When the reaction Al(CH3)(Cp)* → Al(CH3)* + (Cp)* on Al-terminated Ni2Al3(10-11) is calculated with harmonic transition-state theory on RPBE//rev-vdW-DF2, the log10(kf/s⁻¹) at 200 °C is 11.3, the log10(kf/s⁻¹) at 300 °C is 11.7, the log10(kf/s⁻¹) at 400 °C is 12.0 and the log10(k_rev/s⁻¹) at 300 °C, per site at unit coverages is 1.2.
We ran r2SCAN+rVV10 on Nd-substituted polar orthorhombic HfO2 with Nd on 6.25% of cation sites and 1.56% of the O sites vacant to compensate it (coherent with the (111) plane of the polar phase at +2% biaxial strain, in its own most stable orientation, one SQS supercell (Hf30Nd2O63)) and found that its Bader charge of Nd (average) is 2.21 e, its Bader charge of Hf (average) is 2.73 e and its Bader charge of O (average) is -1.37 e.
We ran DLPNO-CCSD(T)/CBS//B3LYP-D4 plus ωB97M-V/SMD solvation on the aqueous cleavage of the Al-O bond of Al(OH)2(H2O)-OAl(OH)2(H2O) (a cluster model of Al2O3) by HCl (3 further explicit waters, etchant at 1 mol/L, its parts already together, a path on which the metal first binds the new group) (remark: this method missed its lab check; the vibrations don't confirm a saddle; the metal has fewer neighbors than in many solids, so may react far more easily than its film; the metal may hold too few waters; ωB97M-V's barriers on metals are below measured ones; forms with a further bridge, which can be much lower, were left out) and found that its ΔG‡(25 °C, largest rise from reactants or any earlier minimum) is 52.8 kJ mol⁻¹ and its per-bond log10 TST rate (rate in s⁻¹) for 1 M preassociated etchant at T = 25 °C is 3.5.
When AB-type thermal ALD of Ir on the Ir(111) surface (A = Ir(hfac)(CO)2, B = CH3OH) (doses: 10 Pa for 2 s then 100 Pa for 10 s, with 5 s purges, hfac: hexafluoroacetylacetonate) is calculated with a mean-field microkinetic model on RPBE//rev-vdW-DF2 (worse than guessing on published processes) (remark: this model missed its lab check; the model has no sink for the precursor's carbon, so any that stays limits growth; no growth of Ir; that may be false, as this functional puts deposition too far uphill), the net growth per cycle (GPC) of Ir at 100 °C is 0.00 atoms/nm², the net growth per cycle (GPC) of Ir at 200 °C is 0.00 atoms/nm², the net growth per cycle (GPC) of Ir at 300 °C is 0.00 atoms/nm² and the net growth per cycle (GPC) of Ir at 400 °C is 0.00 atoms/nm².
We ran HSE06 on interstitial H (charge 0; as H on metal; nearest metals Zn at 1.7 Å, Ga at 2.4 Å, Zn at 2.5 Å, Ga at 2.8 Å and In at 3.0 Å) in amorphous InGaZnO4 (cooled at 270 K/ps) (remark: not checked against measurements; a learned potential made the glass; the structure isn't a minimum in HSE06) and found that its energy relative to the mean of the two neighbouring charge states, positive if this form is never stable, counting only the hydride at -1 is 2.03 eV.
When a Ni(Al) center in zinc-blende AlAs (F-43m) (most stable configuration of each charge state) is calculated with DD-r2SCAN (remark: not checked against measurements), the lowest of the three principal elastic dipole components, charge -1, Fermi level pinned to the VBM (positive = lattice dilation) is -2.2 eV, the elastic dipole tensor, middle principal component, q = -1, EF at VBM, positive if the defect expands the lattice is -2.2 eV and the largest elastic dipole eigenvalue at charge -1, Fermi energy at the valence-band maximum (positive if the lattice expands) is 1.4 eV.
When an In atom (bonded to 6 O; 2.77 Å from the defect) at interstitial H (charge -1; as a hydroxyl; nearest metals In at 2.6 Å, In at 2.8 Å, In at 2.8 Å, In at 2.8 Å and Ga at 2.8 Å) in a-In-Ga-O (cation ratio In:Ga = 2:1) is calculated with r2SCAN (remark: such values missed their lab check, which had only other elements; a learned potential made the glass; metals trap two of the electrons, and in HSE06 such forms are almost never as stable as charge +1; includes a lasting rearrangement of the glass), the ¹¹⁵In quadrupolar coupling constant C_Q is -69 MHz and the asymmetry parameter η of the electric field gradient tensor is 0.42.
When Gd on Ta's site in ferroelectric LiTaO3 (R3c) is calculated with HSE06 (remark: the host's gap is unsure; 4f levels left out), the triple donor level (2+/3+) above Ev is 0.90 eV, the triple donor level (2+/3+) below Ec is 4.53 eV, the transition level (2-/2+) above Ev is 1.36 eV and the transition level (2-/2+) below Ec is 4.07 eV.
We ran r2SCAN on α-phase Ga2O3 (space group R-3c) with 3.12% of the Ga atoms replaced by Al (1.3×10²¹ cm⁻³) (periodic charge-neutral doping, pristine r2SCAN lattice constants, SOC not included) (remark: not checked against measurements) and found that its ΔEV on doping (host-core aligned) is 0.008 eV, its remaining spectral weight at the top of the valence band is 99 %, its fraction of the valence band edge state on aluminum is 0.1 %, its CBM energy of the doped crystal relative to the pristine CBM, after alignment at the host cores is 0.039 eV, its band-unfolding weight of the CBM state is 100 % and its Al contribution to the conduction band minimum is 0.7 %.
When As at the Σ17 (530)[001] STGB in bcc Mo (1 solute atom per 0.87 nm²) is calculated with r2SCAN (remark: not checked against measurements), the E(solute at its most stable site on either fracture surface) − E(solute on a substitutional site in bulk Mo) is -3.47 eV.
We ran HSE06 on the C(Si)–C(Si) pair in 3C-SiC (most stable configuration of each charge state) (remark: a charge isn't stable at this strain; not checked against measurements) and found that its defect level E(+2/+1) − Ev, hydrostatic strain with ΔV/V₀ = -1.5% is 0.171 eV and its thermodynamic transition level +2/+1 above the valence band edge for -2% biaxial strain on (001), in the most stable defect orientation is 0.222 eV.
We ran HISS + transition-state theory with r2SCAN prefactors on interstitial hydrogen in amorphous gallium zinc oxide (Ga:Zn = 5:1) (174-atom supercell, sample 2) (remark: a learned potential made the glass; the activation energy is too high, to judge by measurements) and found that its log10 of the effective defect diffusivity in cm²/s at 100 °C, Fermi level at the conduction band minimum, including trapping at charge -1 is -24.2, its log10 of the effective defect diffusivity in cm²/s at 200 °C, Fermi level at the conduction band minimum, including trapping at charge -1 is -19.4, its log10 of the effective defect diffusivity in cm²/s at 300 °C, Fermi level at the conduction band minimum, including trapping at charge -1 is -16.3 and its log10 of the effective defect diffusivity in cm²/s at 400 °C, Fermi level at the conduction band minimum, including trapping at charge -1 is -14.1.